Computed values

Formula  Symmetry  Theory  Bulk modulus [GPa]
MnCoSi2  P21  r2SCAN  206